First-principles data

GFN1-xTB (tight binding) gives WMo3S4Se4 [Pm] (+2% isotropic strain within the (001) plane) (remark: doubtful: it relaxed to a cell whose proportions differ from the given one's by over 8%) a hole conductivity effective mass (directional harmonic mean) of 0.927 mₑ, an energy relative to the unstrained structure of 8.204 meV per atom and a mean in-plane stress (negative in compression) of 3.400 GPa.

PET-OMat-S (machine-learned potential) gives Ge9Si [I-4m2] (+1.2% isotropic strain within the (001) plane) an energy relative to the unstrained structure of 2.287 meV per atom and a mean in-plane stress (negative in compression) of 1.275 GPa.